Simulation summary

At the HSE06 level, B on C's site next to Be on Si's site in 4H-SiC (P63mc) (remark: B_C–Be_Si(+3) can rearrange into a lower defect; B_C–Be_Si can rearrange into a lower defect) shows an E_b for B_C (q = +1) + Be_Si (q = 0) + 2 h⁺ ⇌ (B_C–Be_Si) (q = +3) (positive means attraction) of 3.37 eV. According to r²SCAN, the point defect Vac_Ag (q = 0) in Ti2Ag (I4/mmm) (Ag-rich chemical potentials) has an unrelaxed formation energy E_f of 1.50 eV and a net moment change of 0.0 Bohr magnetons. At the r2SCAN with HSE06 band edges level, interstitial H in AgNiSbS3 (P212121) (remark: further charges may be stable) shows a trap level E_t − E_v (1-/1+) of 1.13 eV and a trap depth E_c − E_t (1-/1+) of 0.60 eV. At the HSE06 level, Al_Zn-N_Te in cubic zinc telluride shows an E_b for Fermi energy at the valence band edge (positive means attraction) of 0.89 eV, an E_b for Fermi energy at mid-gap (positive means attraction) of 0.89 eV, an E_b for Fermi energy at the conduction band edge (positive means attraction) of 0.89 eV and an E_b for neutral pair from neutral constituents (positive means attraction) of 3.13 eV. At the r²SCAN level, the (001) surface of RuAl6 (Cmcm) (ending in half a plane of Al over Al) shows a γ_surf of 1.38 J/m². At the DD-RSH-CAM level, the point defect Vac_Se in La3AgSiSe7 (P6_3) (Wyckoff position 6c at (0.11, 0.59, 0.72)) (remark: further charges may be stable) shows a trap level E_t − E_v (0/2+) of 1.39 eV and a trap depth E_c − E_t (0/2+) of 1.13 eV. According to r²SCAN, a random alloy of Co2MnGe0.25Sn0.75 (Fm-3m) has an average volume per atom of 12.7 A^3/atom. At the r²SCAN level, the (001) surface plane of CuAl (C2/m) (Cu-terminated, with Al beneath) shows an isotropic part of the surface stress tensor (positive for tension) of 2.6 N/m. At the HSE06 level, Cl on O's site next to Cl on O's site in alpha-Al2O3 (R-3c) shows an E_b for Fermi energy at the valence band edge (positive means attraction) of 0.10 eV, an E_b for Fermi energy at mid-gap (positive means attraction) of 0.10 eV and an E_b for neutral pair from neutral constituents (positive means attraction) of 2.17 eV. According to r²SCAN, the (011) surface plane of RuP2O7 (P-1) (terminated by a half-occupied layer of O, with P, a half-occupied layer of O and 2 O beneath) has an isotropic part of the surface stress tensor (positive for tension) of 0.9 N/m. According to r²SCAN, the (100) surface plane of Sc4GeTe3 (I4/mmm) (Sc4GeTe3-terminated, with Sc4GeTe3 beneath) has an outward displacement of the outermost Ge atoms relative to the slab centre of -0.07 angstrom and an outward displacement of the outermost Te atoms relative to the slab centre of 0.27 angstrom. At the HSE06 level, Y_La-Zr_La in hexagonal lanthanum oxide shows an E_b for Fermi level at the host's own trapped hole's level (positive means attraction) of 0.03 eV and an E_b for Fermi energy at mid-gap (positive means attraction) of 0.18 eV. At the HSE06 level, the (011) surface plane of zinc silicate-III (O-terminated, with Zn, O and ZnO beneath, from the bulk band edges) shows a CBM depth below vacuum of 3.68 eV. At the HSE06 level, the point defect Vac_H in Pr2(HPO3)3·H2O (P2_1/c) (4e site (0.14, 0.75, 0.33)) (remark: 4f levels left out) shows a trap level E_t − E_v (0/1+) of 2.83 eV, a trap depth E_c − E_t (0/1+) of 4.60 eV, a trap level E_t − E_v (1-/0) of 3.90 eV and a trap depth E_c − E_t (1-/0) of 3.53 eV. At the r2SCAN+rVV10 level, the (111) surface plane of barium phosphide (Ia-3) (terminated by 3 Ba, with 3 Ba and 3 Ba beneath) shows an outward displacement of the outermost Ba atoms relative to the slab centre of -0.09 angstrom. At the r2SCAN+rVV10 level, the (101) surface plane of AgIn5Te8 (P-42m) (terminated by 2 Te, with 2 In beneath, from the bulk band edges) shows an ionisation energy of 5.35 eV. At the r²SCAN level, the point defect Vac_Al (q = 0) in LaCuAl3 (I4mm) (Wyckoff position 2a at (0, 0, 0.59), Al-rich limit) shows an unrelaxed formation energy E_f of 2.03 eV and a net moment change of 0.0 Bohr magnetons. According to r2SCAN+rVV10, a self-trapped electron in Sr2Si2Se5 (P2_1/c) has an energy gain upon self-trapping of 0.22 eV, an E_c − E_t of 0.85 eV and a strain energy of the distorted lattice of 0.63 eV. At the r2SCAN+rVV10 with HSE06 band edges level, the point defect Cl_S in I-copper tungsten sulfide (I-42m) (growth conditions giving the lowest defect formation energy) shows a defect formation energy at the valence band maximum (q = +1) of 0.28 eV, a defect formation energy at the valence band maximum (q = 0) of 1.62 eV and a defect formation energy at the valence band maximum (q = -1) of 3.93 eV. According to r²SCAN, Be and Ge on each other's sites in ordered BeGeAs1.5P0.5 (C2) (charge: 0) has a formation energy of a close antisite pair of 0.87 eV. According to r2SCAN+rVV10, the (11-20) surface plane of wurtzite cadmium telluride (CdTe-terminated, with CdTe beneath) has an outward displacement of the outermost Cd atoms relative to the slab centre of -0.61 angstrom and an outward displacement of the outermost Te atoms relative to the slab centre of 0.21 angstrom. According to r²SCAN, the (112) surface plane of Zr2Ni2InSb (I-42d) (terminated by 2 Zr, with 2 Ni beneath, from the bulk band edges) has a CBM depth below vacuum of 2.90 eV. According to HSE06, the (110) surface of Pb2ZrTiO6 (P4mm) (ending in half a plane of Pb2O2 over ZrTiO4, from the bulk band edges) has a CBM depth below vacuum of 2.74 eV. According to HSE06, interstitial Cu (Cu_i) diffusion in rutile titanium dioxide (q=+2, unpaired electrons: 1) (remark: this method missed its lab check) has a migration barrier along [0 0 1] of 0.31 eV.